At the DFT (PBE) level, monoclinic Ta3SbO10 [Pm, No. 6] shows a shortest Sb–neighbor distance in the first coordination shell of 1.939 angstrom and a maximum first-shell bond length around antimony of 2.150 angstrom.
According to DFT (PBEsol), Ta2Nb2As4SbP3 [Cm] has a shortest Sb–neighbor distance in the first coordination shell of 2.515 angstrom and a maximum first-shell bond length around antimony of 2.827 angstrom.
At the DFT (PBEsol) level, tetragonal Mn2Sb (dimanganese antimonide) [P4/nmm, No. 129] ([001]–[110] shear strain: +2.25%) (remark: not the ground state) shows a shortest Sb–neighbor distance in the first coordination shell of 2.648 angstrom and a maximum first-shell bond length around antimony of 2.741 angstrom.